- platinum aluminum oxide (PtAlO2) in R-3m: BEEF-vdW Debye temperature from elastic constants 497.6 K
- Cu3Ti-type Cu3Sn, +1.6% biaxial strain in the (001) plane, other dimensions held: optB86b-vdW near-Fermi-level density of states (DOS, window half-width ≈ 0.2 eV) 0.268 states/eV per atom